According to WC, Cu$_{7}$Cd (No. 225) (at 20 GPa) has a N(E) within ~0.2 eV of E$_{F}$ of 0.294 states/eV per atom.